Benchmark for Fe2Ge (P63/mmc)

### Lattice constant a
| source | value | notes |
|---|---|---|
| PBEsol | 4.054 Å | calculated |
| measured | 4.04 Å | NiAs type |
| measured | 4.058 Å | B8_2 |

### Lattice constant c
| source | value | notes |
|---|---|---|
| PBEsol | 4.91 Å | calculated |
| measured | 5.038 Å | B8_2 |
| measured | 5.02 Å | NiAs type, composition may deviate from nominal |